Within DFT (PBE), an atomically thin sheet of ordered Hf$_{0.5}$Ti$_{0.5}$TeSe is found to have a work function of 4.98 eV.
Within PW91, Hf$_2$Au (I4/mmm) (remark: doubtful: it includes the strain energy of another functional's geometry) is found to have a formation energy of -0.44 eV/atom.
Within DFT (PBEsol), the (11-20) surface of ordered Mg$_{0.5}$Hg$_{0.5}$Se$_{0.5}$Te$_{0.5}$ (R3m) (6.7 Å thick) is found to have an ionization potential of 5.33 eV.
Within DFT (PBEsol), Ag substituting for Mg in MgZn3O4 (P3m1) (1 in 4) is found to have a substitution energy of 6.43 eV.
Within PBE+D3(BJ), a freestanding sheet of monoclinic ReW2S6 (Cm) (1 monolayer) is found to have a cleavage energy of 0.60 J/m2.
An atomically thin sheet of WSeTe (P-3m1) (1 ML) was studied in r2SCAN+D3(BJ), where its mean distance to the nearest neighbour equals 2.603 Å, its height between the outermost atoms equals 3.470 Å and its lattice constant a equals 3.419 Å.
Within SCAN, the (10-10) surface of Ge (P6$_3$/mmc) (10.3 Å thick) (remark: doubtful: the cells may differ in a second way, such as a distortion that only some of them made, so their differences needn't come from the stated change) is found to have a density of states within about 0.2 eV of the Fermi level of 0.313 states/eV per atom.
The (001) surface of TiAu$_2$ (I4/mmm) (4.2 Å thick) was studied in DFT (PBEsol), where its work function equals 5.11 eV.
The (10-10) surface of NaLi6Sc (R-3m) (4.3 Å film) was studied in DFT (PBEsol), where its mean distance to the nearest neighbour equals 2.912 Å, its distance between the film's outermost nuclei equals 5.585 Å and its shortest distance between two atoms equals 2.754 Å.
The (100) surface of Pb2SSe (P4/nmm) (4.3 Å film) was studied in DFT (PBEsol), where its electron affinity equals 3.27 eV.
The point defect v$_{\mathrm{Te}}^{0}$ in HfMoS$_3$Te (P3m1) (24-atom simulation cell, with respect to the elemental phases) was studied in PET-OMat-S (machine-learned potential) (remark: doubtful: it includes the strain energy of another functional's geometry), where its formation energy equals 2.39 eV.
The (11-20) surface of HfTiN2 (P-6m2) (7.6 Å film) was studied in DFT (PBEsol), where its density of states within about 0.2 eV of the Fermi level equals 0.616 states/eV per atom.